Simulation summary

* sodium interstitial near the heterointerface of an amorphous HfO₂ film on amorphous InGaZn₄O₇, 1.0 Å into the amorphous InGaZn4O7 from interface 2, bonded to 6 O + 1 Zn at charge +1: HSE06 (remark: one site in one model; shallow levels aren't counted; includes a wider rearrangement of the stack; the defect moves or rebonds away from this site) only stable charge state within the gap of amorphous InGaZn₄O₇ 1 e